DFT results

DFT (PBE) run on trigonal CdHg5S5Se (P3m1) finished: E_form = -0.26 eV atom⁻¹